First-principles data

According to the RPA on two polymorphs (on r2SCAN's orbitals), theta-tantalum nitride (P$\bar{6}$m2) has an energy above the other polymorph in the random phase approximation of -7 meV/atom.